Simulation summary

ωB97M-V//ωB97X-D3(BJ) predicts that dissociative electron attachment to gas-phase SeCl(SH) yielding Se(SH)⁻ + Cl (remark: not checked against measurements) has a thermochemical threshold E_th(0 K) of 0.46 eV.

B2GP-PLYP-D3(BJ)//ωB97X-D3(BJ) predicts that the gas-phase ion-pair dissociation e⁻ + PbF2 → PbF⁺ + F⁻ + e⁻ (remark: not checked against measurements) has a thermochemical threshold E_th(0 K) of 8.57 eV.

r2SCAN-D4//ωB97X-D3(BJ) gives TaF3⁻ formation through loss of neutral OH in DEA to gaseous TaF3(OH) (remark: not checked against measurements) a thermochemical threshold E_th(0 K) of 4.16 eV.

PBE0-D3(BJ)//ωB97X-D3(BJ) predicts that the gas-phase dissociative ionization e⁻ + FeCpH(CO) → FeH(CO)⁺ + Cp + 2 e⁻ (remark: not checked against measurements) has a thermochemical threshold E_th(0 K) of 10.86 eV.